DFT results

Formula  System  Functional  Remark  Gallium-71 quadrupolar coupling C_Q [MHz]
amorphous InGaZnO4 of low density (4.75 g/cm³)  Ga atom (bonded to 4 O at 1.82 to 1.88 Å), defect-free, quenched sample 1  r2SCAN with semicore states  such values missed their lab check; a learned potential made the glass  -14.8